First-principles data

compound	space group	case	functional	remark	result
the reaction CCHCHCHCHC* → 2 CHCHC* on Si/Ti-terminated C54-TiSi2(131) (axes a < b < c)	-	-	rev-vdW-DF2	this method missed its lab check	reaction barrier measured from the adsorbed reactant 1.14 eV
InAl7N8	Cm	Nb on Al's site, an ordered alloy, on the 4b site with 4 N neighbours at a mean 1.90 Å	DD-RSH-CAM	-	maximum stable charge state, q_max 2 e
hydrolytic cleavage of the germanium–sulfur bond of the GeS₂ model compound GeH₂(OH)-SGeH₃ by H2O in an aqueous medium	-	+3 explicit H2O, pure H2O, associative	LC-ωPBE-D3(BJ)/SMD//B3LYP-D4	this method missed its lab check; rough, as its top isn't a saddle	decadic logarithm of the Eyring–Polanyi rate per bond in s⁻¹ at 25 °C in neat water -3.7
amorphous In-Zn mixed oxide with a molar In-to-Zn ratio of 5:1	-	In atom (bonded to 5 O; to 6 O without the defect; 2.18 Å from the defect) at an O vacancy (charge +2; the missing O was bonded to 1 In and 2 Zn; nearest metals In at 2.2 Å, Zn at 2.3 Å, Zn at 2.5 Å, In at 3.2 Å and In at 3.7 Å)	HSE06 on r2SCAN geometries	such values missed their lab check, which had only other elements; a learned potential made the glass	quadrupole coupling constant C_Q of ¹¹⁵In 319 MHz
Sb₂Te₃	-	recoiling Te atom, Bi2Te3-type, 3 Sb nearest neighbours, 140 atoms, 0 K, lattice fixed at r2SCAN+rVV10, PKA launched about 3° off [0001̄], 121° away from a bonded neighbour, passing 2.2 Å from the Sb atom lying 4.8 Å ahead	r2SCAN molecular dynamics	not checked against measurements	displacement threshold T_d for residual damage of any type 10.4 eV
a single Cr adatom at a B step (with a triangular microfacet) of Al(111)	-	-	DFT (PBEsol)	the same calculation in r2SCAN+rVV10 missed its lab check on metal adatoms; the adatom is metastable, as it's lower once it enters or rearranges the surface	ΔE_ads at the bottom of the step, from the free atom (negative for exothermic adsorption) -3.202 eV
amorphous In-Ga mixed oxide with a molar In-to-Ga ratio of 1:2	-	O atom (bonded to 2 In and 1 Ga; 1.84 Å from the defect) at interstitial H (charge +1; as a hydroxyl; nearest metals Ga at 2.4 Å, In at 2.6 Å, In at 2.7 Å, In at 2.9 Å and Ga at 3.1 Å)	DFT (r2SCAN)	not checked against measurements; a learned potential made the glass; without the cell's charged background, about 0.2 eV higher per unit of positive charge; with the core hole its sign may differ	initial-state contribution to the O 1s binding energy shift from the average over O atoms in the defect-free film 0.10 eV; ΔE_B(O 1s, initial state) with respect to the same site in the defect-free cell 0.43 eV
added sulfur atom in amorphous Ti₃₇Al₂₇C₃₆	-	ensemble average over cells, no zero-point contribution	DFT (r2SCAN)	not checked against measurements; a site's energy may be too low, if the glass itself settled; a cell of the glass isn't fully settled; the settled glass's own saddles weren't calculated, which makes the barrier unsure; a most stable site has a host atom moved to another place, and a lower one may have been missed; the glass itself settled at a site, which makes this unsure; for H in metallic glasses such barriers are mostly above the measured ones; a learned potential made the glass	diffusion activation energy 2.24 eV
the gas-phase ion-pair formation e⁻ + W(CO)4(py) → W(CO)4⁻ + pyridine⁺ + e⁻	-	py: pyridine	PBE0-D3(BJ)//ωB97X-D3(BJ)	not checked against measurements	thermochemical threshold at 0 K 8.69 eV
Hf on Si's site near the interface of HfO2 on Si(001)	-	8.1 Å into the Si from interface 2, the lower (001) face of Si against HfO2, at a site bonded to 4 Si	hybrid DFT (HSE06)	one site in one model; includes a wider rearrangement of the stack; its depth differs with its charge	U_eff (q = +1) -0.52 eV
β-ZrF₄(100) with one added ZrF₄ unit	-	ligand transfer F* + Si(CH3)3(NMe2) → NMe2* + SiF(CH3)3, which hands NMe2 to the added Zr atom (originally bonded to 6 F), simulation cell with a 1.54 nm² cross-section parallel to the surface	r2SCAN+rVV10	-	transition-state Bader charge of the reacting Zr atom 2.77 e; transition-state Bader charge of the reacting F atom -0.84 e; transition-state Bader charge of the reacting Si atom 2.96 e; transition-state Bader charge of the reacting N atom -1.24 e
bare (101̄0) β-Si₃N₄	-	C atom (in C2H3O2; bonded to 3 H and C) of reacted acetic acid (split into C2H3O2 (on Si) and H (on N)), surface coverage 0.76 nm⁻²	PBEsol ΔSCF on r2SCAN+rVV10 geometries	its lab check passed, but had no case like this; other products may be lower; less sure, as electrons probably drifted into a level that the hole pulls down	C 1s binding energy (referenced to the vacuum level of the adsorbate-free surface, calibrated to one measured line) 292.47 eV
surface reaction SiH(CH₃)₃(ads) → SiH(CH₃)₂(ads) + CH₃(ads) on Ru(0001) at an initial CH₃ coverage of 5.9 nm⁻²	-	1.02 nm² of surface per periodic cell	RPBE//rev-vdW-DF2	an adsorbed state may be short-lived; only an estimate, as no saddle converged; the reactant is unbound in this method, so this means little	reaction barrier measured from the adsorbed reactant 1.36 eV
clean monoclinic ZrO₂(1̄11)	-	ordered monolayer of the carboxylic acid C12H22O2 (R-COOH → RCOO* + H*, R = undec-10-enyl, H* on a surface anion)	BEEF-vdW on rev-vdW-DF2 geometries	this kind of calculation missed its lab check	packing density with the lower energy per molecule (2.25 vs. 4.51) 2.25 molecules/nm²
Ru(CO)₅(a) → Ru(CO)₄(a) + CO(a) on Al-terminated RuAl(100) with 5.0 adsorbed C₂H₅ per nm²	-	1.61 nm² of surface per periodic cell	harmonic transition-state theory on rev-vdW-DF2	this method missed its lab check on clean surfaces' barriers; may be too fast, as any rise to the separated fragments isn't counted	200 °C forward rate constant, log10(k/s⁻¹) 0.2; 300 °C forward rate constant, log10(k/s⁻¹) 2.4; 400 °C forward rate constant, log10(k/s⁻¹) 4.0; base-10 logarithm of the reaction probability per incident gas molecule at 300 °C, if not blocked by the layer -12.6
clean cobalt (0001) surface	-	reaction Cl* + H* → HCl (ligand's removal by adsorbed hydrogen; following HCl → Cl* + H*), cell cross-section 0.84 nm² parallel to the surface	transition-state theory on RPBE//r2SCAN+rVV10	not checked against measurements; the products lie above the transition state	common logarithm of the reaction rate constant over the barrier (s⁻¹) at T = 100 °C -5.4; common logarithm of the reaction rate constant over the barrier (s⁻¹) at T = 200 °C -1.0; common logarithm of the reaction rate constant over the barrier (s⁻¹) at T = 300 °C 1.8; common logarithm of the reaction rate constant over the barrier (s⁻¹) at T = 400 °C 3.8
amorphous indium gallium zinc oxide with an atomic ratio of In:Ga:Zn = 5:1:6	-	In atom (with a share of the trapped electrons; neighbours O at 2.17, 2.17, 2.18 and 2.48 Å; nearest metal Zn at 2.59 Å; 2.36 Å from the defect) at an O vacancy holding one H (charge -1; as H on metal; the missing O was bonded to 2 In and 2 Zn; nearest metals Zn at 2.0 Å, In at 2.0 Å, Zn at 2.2 Å, In at 2.4 Å and Zn at 3.1 Å)	HSE06 on r2SCAN geometries	such values missed their lab check, which had only other elements; a learned potential made the glass; it may ionize in a larger cell; metals trap two of the electrons, and in HSE06 such forms are almost never as stable as charge +1	quadrupole coupling constant C_Q of ¹¹⁵In -288 MHz; η_Q 0.30
zero-bias junction of FE HfO₂(001) (Pca2_1) with Ti-terminated TiN(111) on both sides	-	8 cation planes thick, rock-salt TiN strained to fit the film, abrupt single-domain model, polarization counted from cubic fluorite, with 1/2 O added for each outermost cation at its top interface, polarized away from the top interface, at the interface that the polarization points away from	r2SCAN+rVV10	not checked against measurements	areal density of O(film)–Ti(electrode) contacts 34.4 per nm²; min. contact length (film O to electrode Ti) 2.07 Å; average O(film)–Ti(electrode) bond length 2.17 Å; areal density of Hf(film)–Ti(electrode) contacts 24.2 per nm²; min. contact length (film Hf to electrode Ti) 3.01 Å; average Hf(film)–Ti(electrode) bond length 3.44 Å
amorphous In-Ga-Zn oxide (In:Ga:Zn = 1:1:2)	-	O atom (bonded to 2 In and 1 Ga; 2.89 Å from the defect) at an O vacancy with one H 2.4 Å away (charge -1; as H on metal; the missing O was bonded to 1 In, 1 Ga and 2 Zn; the metals nearest to the vacant site are Zn at 1.5 Å, Zn at 1.6 Å, In at 2.0 Å, Ga at 3.0 Å and Ga at 3.6 Å)	HSE06 on r2SCAN geometries	such values missed their lab check; a learned potential made the glass; it may ionize in a larger cell; metals trap two of the electrons, and in HSE06 such forms are almost never as stable as charge +1; includes a lasting rearrangement of the glass; the sign means little, as η is near 1	NQCC C_Q for ¹⁷O 4.55 MHz
MgH⁻ + NiPr₂ channel of dissociative attachment to MgH(NiPr₂) in the gas phase	-	-	r2SCAN-D4//ωB97X-D3(BJ)	not checked against measurements	thermochemical threshold at 0 K 2.12 eV
layered hexagonal Al₀.₆₇Sc₀.₃₃N (flatness imposed) with an P content of 4.17% on the anion sublattice	-	relaxed lattice parameters and positions (zero stress), one Al₃₂Sc₁₆P₂N₄₆ SQS, no configurational averaging	DFT (r2SCAN)	not checked against measurements	a 3.479 Å; c-axis lattice constant 4.300 Å
product complex of the gas-phase ligand exchange TiH2CpCl + SiH4 → TiH3Cp + SiH3Cl	-	singlet state	r2SCAN-D4//ωB97X-D3(BJ)	not checked against measurements	ΔH_298 with respect to the isolated reactants 56.9 kJ/mol
isolated Co_ad on Ti(0001) (biaxial tension, ε = 3%)	-	-	DFT (PBEsol)	the same calculation in r2SCAN+rVV10 missed its lab check on metal adatoms; functionals disagree on its spin; one such structure, met by chance	E_ads relative to the isolated atom, incorporated or surface-restructured configuration -6.218 eV
amorphous indium gallium zinc oxide with an atomic ratio of In:Ga:Zn = 3:1:1	-	O atom (bonded to 2 In and 1 Zn; 2.99 Å from the defect) at an O vacancy holding two H (charge +2; as one H on metal and a hydroxyl; the missing O was bonded to 3 In and 1 Zn; nearest metals In at 2.1 Å, In at 2.2 Å, Zn at 2.7 Å, In at 2.7 Å and Zn at 2.9 Å)	HSE06 on r2SCAN geometries	such values missed their lab check; a learned potential made the glass	NQCC C_Q for ¹⁷O 4.42 MHz
amorphous SiO₂ with 4.1 × 10¹⁴ OH groups/cm²	-	reaction O-H* + O-InCl2* → (O)2InCl* + HCl (later ligand exchange; following O-H* + InCl3 → O-InCl2* + HCl; the grafted In is bonded to one O and one OH of the surface), calculated in a cell of 1.45 square nanometers	r2SCAN+rVV10	one patch of a glass that a learned potential made; the saddle may be that of another motion	change in outward electric dipole moment per cell on forming the activated complex from the unreacted surface 0.52 e Å
TiN(111)/o-Hf₀.₅Zr₀.₅O₂/TiN(111) capacitor	-	Ti atom (bonded to 5 N at 2.04 to 2.13 Å and 1 O at 2.24 Å; bonded to the added O; 2.3 Å into the electrode from the electrode's outer plane that the polarization points away from) at O on N's site (3.5 Å into the electrode from the electrode's outer plane that the polarization points towards) in a stack	LAK ΔSCF on r2SCAN geometries	atoms' shifts narrowly missed their lab check; one small model of the interface; the stack's own moments are left out	Ti 2p BE shift vs. the same atom without the defect -0.10 eV
wurtzite ZnO	P63mc	interstitial Fe, charge +2, 4 unpaired electrons, no free-carrier scattering, 1e20 defects/cm³, averaged over directions	HSE06 (partly with r2SCAN force constants) + T-matrix and Boltzmann transport	the same calculation in r2SCAN missed its lab check on dopants that give free carriers; the defect's scattering is probably a little low; leaves out scattering by the defect's spin or reorientation	LTC at 300 K with the defect modelled as massless and altering only the interatomic force constants 29.0 W/mK
zinc blende GaAs	F4̄3m	O_As–As_Ga center, charge 0, spin 1/2, about C3v symmetry, nucleus: As with 4 Ga at 2.45 to 2.51 Å, 4.54 Å from the atom with the most spin, mean of 6 alike	PBEsol on HSE06 geometries	this charge is never the stable one; the cell is far too small for this state; the isotropic part lacks core polarization; in a test radical the isotropic part was over 25% off the all-electron value	isotropic hyperfine coupling to arsenic-75 61.4 MHz; axial hyperfine interaction parameter b for ⁷⁵As (where A∥ = a + 2b) 2.26 MHz
a-HfO₂ surface at a coverage of 6.7 OH/nm²	-	band of the Hf-O stretch of OH bonded to Hf (2 modes per cell), cell covering 1.2 square nanometres	rev-vdW-DF2	one small patch, and a learned potential made the glass	⟨d⟩ of the stretching bonds 2.026 Å
rock salt MgO	-	Ti_Mg, charge +1, spin 1/2, about D4h symmetry, nucleus: Mg with 6 O at 2.08 to 2.13 Å, 3.0 Å from the atom with the most spin, mean of 4 alike	r2SCAN on HSE06 geometries	-	²⁵Mg nuclear quadrupole coupling constant -0.80 MHz; N↑ − N↓ in the atom's Voronoi cell 0.002 electrons
Ga substituting for Al near the interface of Al₂O₃ on Al₀.₂₅Ga₀.₇₅N(0001)	-	0.9 Å into the amorphous Al2O3 from interface 2, the N face, (000-1), of Al0.25Ga0.75N against Al2O3, at a site bonded to 1 N + 3 O, Fermi level at the VBM of Al0.25Ga0.75N, against α-Ga and fcc Al	hybrid DFT (HSE06)	one site in one model; a hybrid's energy for a metal is a doubtful reference; not checked against measurements	formation energy for a defect charge of +1 2.95 eV; formation energy for a defect charge of 0 2.54 eV
Sn monomer at an A step (square microfacet) on Zn(0001)	-	-	r2SCAN+rVV10	this method missed its lab check on barriers	activation energy for adatom hopping along the foot of the step 0.282 eV; E_a for step descent by hopping (initial state at the upper step edge) 0.585 eV; step-edge exchange barrier for downward transport, referenced to the adatom at the upper edge 0.033 eV